Calculated properties

- Si (Fd3̄m), ordered alloy formed by replacing 1 out of every 32 Si atoms with As, charge-neutral Si₃₁As cell with I4̄3m symmetry, sheared on the (111) plane in the [112̄] direction, remaining stresses relaxed to zero: r2SCAN meta-GGA elastic strain energy per atom at a shear strain of 1.4% 0.5 meV/atom, elastic strain energy per atom at a shear strain of 3.5% 3.3 meV/atom, elastic strain energy per atom at a shear strain of 7% 12.6 meV/atom, elastic strain energy per atom at a shear strain of 10.5% 27.3 meV/atom, elastic strain energy per atom at a shear strain of 14% 48.2 meV/atom, elastic strain energy per atom at a shear strain of 17.5% 75.2 meV/atom